r²SCAN gives SrCu4Si in Cmmm a volume of 15.7 Å³ per atom.

r²SCAN gives orthorhombic Cu10MgSr in Pmmm a shear modulus of 43 GPa and a Young's modulus of 114 GPa.

HSE06 gives monoclinic NbTe4Br in C2/c a calculated band gap of 0.69 eV.

r2SCAN+rVV10 predicts that cubic Hf3SiO8 in P-43m has a net moment of 0.00 μB per atom.

r2SCANh gives hexagonal CuSm3GeS7 in P6_3 an energy of formation of -1.76 eV per atom.

r2SCAN+U gives monoclinic Cu2VO7As in Cc a strength of the strongest infrared line of 2079 km/mol per formula unit, a strength per volume of all the infrared lines of 59.20 km/mol per Å³, a share of the strongest infrared line in the strength of all of 24 % and a highest vibration at Γ, without the longitudinal shift of 996 cm⁻¹.

phonons alone in r2SCAN, at 300 K gives cubic Hf4BN3 in Pm-3m a mean free path of electrons at 300 K in r2SCAN of 6.9 nm.

HSE06 gives rhombohedral BiNdO3 in R3c (remark: 4f levels left out) a calculated least direct gap of 4.67 eV.

r2SCAN+rVV10 predicts that the (110) facet of tetragonal Pb4NaS5 in I4/m has a work function of 4.73 eV.

HSE06 predicts that orthorhombic Au2O3 in Fdd2 has a calculated least direct gap of 2.82 eV.

r²SCAN gives SrZnB2O5 in C2 a density of 3.97 g/cm³, an energy above competing phases of 23 meV/atom and a cohesive energy of 5.93 eV/atom.

r²SCAN gives tetragonal Ba11C2N10 in P4_2/mnm a volume of 23.6 Å³ per atom.

r²SCAN predicts that TmMoO4 in I41/amd has an energy of formation of -2.82 eV per atom.

r²SCAN predicts that trigonal GaBiTeO6 in P-31c has a net moment of 0.00 μB per atom.

r2SCAN+rVV10 gives rhombohedral Pd3Ge4 in R-3m a width of the hyperbolic range of photon energy of 0.00 eV, a chroma C* of 1, a lightness L* of 81, a redness a* of 1, a yellowness b* of -1 and a least plasma energy over polarisations of 5.34 eV.

r²SCAN predicts that tetragonal PbRhMg5 in P4/mmm has an energy of formation of -0.25 eV per atom.

r²SCAN predicts that BaFe2O4 in P63 has a strength of the strongest infrared line of 937 km/mol per formula unit, a strength per volume of all the infrared lines of 41.15 km/mol per Å³, a share of the strongest infrared line in the strength of all of 20 % and a highest vibration at Γ, without the longitudinal shift of 750 cm⁻¹.

r²SCAN gives tetragonal InAuCa2 in P4/mmm a shear modulus of 23 GPa and a Young's modulus of 60 GPa.

r2SCAN+rVV10 predicts that cubic RuTeSe in P2_13 has a net moment of 0.00 μB per atom.

r²SCAN predicts that tetragonal Ag2BaSiS4 in I-42m has a density of 4.58 g/cm³ and a cohesive energy of 4.10 eV/atom.

r²SCAN predicts that the (10-2) facet of monoclinic Al4Mo3Si2 in C2 has a surface energy of 2.09 J/m².

HSE06 predicts that tetragonal BeCu2SiTe4 in I-42m has a least vertical distance from the electrons' band to the next, near its edge, in HSE06, up to 5 eV of 1.44 eV.

r2SCAN+U gives Y2MnFeO6 in P21/c an energy of formation of -2.94 eV per atom.

r²SCAN predicts that tetragonal SnLaBa in I4/mmm has a resistivity at 300 K of a square wire 8 nm wide in r2SCAN of 147.9 μΩ cm.

r2SCAN+D4 gives C14Cl2F8 in P21/c a density of 2.20 g/cm³ and an energy above competing phases of 296 meV/atom.

r²SCAN predicts that the (012) facet of orthorhombic C2N2 in Pbca has a surface energy of 0.05 J/m².

r2SCAN+U, of the electrons alone, at long wavelengths predicts that monoclinic V2CaO6 in C2/m has a birefringence of 0.234 and a refractive index of 1.931.

r²SCAN predicts that tetragonal BeCuPd2 in P4/mmm has a density of 9.74 g/cm³, an energy above competing phases of -13 meV/atom, a cohesive energy of 4.37 eV/atom and a states at Fermi level of 0.22 per eV per atom.

r2SCAN+rVV10 gives orthorhombic InY4Te3 in Cmmm a density of 6.03 g/cm³, an energy above competing phases of 19 meV/atom, a cohesive energy of 4.79 eV/atom and a states at Fermi level of 0.39 per eV per atom.

r²SCAN predicts that orthorhombic IrLi3 in Pnma has a volume of 14.1 Å³ per atom.

r²SCAN predicts that orthorhombic MoLa2N3 in Immm has a volume of 15.8 Å³ per atom.

r2SCAN+rVV10 predicts that Ba4Zr3S10 in P21/c has a calculated least direct gap of 1.10 eV.